DFT results

At the DFT-HSE06 level, Zn-site Hf with added H close to the a-HfO2/a-InGaZn4O7 interface (in the amorphous InGaZn4O7, 2.1 Å away from interface 1) (remark: one site in one model; not checked against measurements) shows a defect passivation energy, H2 molecule reference, mid-gap Fermi level of amorphous InGaZn4O7 (negative = energy released) of -1.92 eV.
At the HISS level, a Si vacancy with added 2 H near the interface of SiO2 on the polar faces of 4H-SiC (in the 4H-SiC, 3.2 Å away from interface 1 with SiO2, Si face (0001)) (remark: one site in one model; the defect moves or rebonds away from this site; not checked against measurements) shows an energy of the passivation reaction with atoms taken from or returned to H2 molecules, for a Fermi level in the middle of the 4H-SiC band gap (negative when exothermic) of -3.69 eV.
According to DFT-r2SCAN, V_O–H complex near the a-Al2O3/a-InGaZnO4 interface (in the amorphous InGaZnO4, 0.7 Å away from interface 2) (remark: one site in one model; a lower structure may be missing; the passivant doesn't stay bonded at the defect; an unsure charge correction; not checked against measurements) has a defect passivation energy, H2 molecule reference, mid-gap Fermi level of amorphous InGaZnO4 (negative = energy released) of -1.66 eV.
At the DFT-HSE06 level, V_O–H complex near the a-Al2O3/a-InGaZn4O7 interface (in the amorphous InGaZn4O7, 2.2 Å away from interface 1) (remark: one site in one model; a lower structure may be missing; the passivant doesn't stay bonded at the defect; includes a wider rearrangement of the stack; its depth differs with its charge; not checked against measurements) shows a defect passivation energy, H2 molecule reference, mid-gap Fermi level of amorphous InGaZn4O7 (negative = energy released) of -1.17 eV.